formula & system & functional & remark & shortest bond from adsorbate N to surface Ti [Å] \\
\hline
HNMe2 adsorbed on bare TiN(111), ending in Ti & coverage 1.08 per nm², intact & vdW-DF2 & at best metastable, as a reacted form is lower in r2SCAN+rVV10 & 2.38 \\